r2SCAN+rVV10 predicts that La5PS4 [I4/mmm, no. 139] has an electric field gradient Vzz at P of 0.20 ×10²¹ V/m² and a ηQ(P) of 0.00.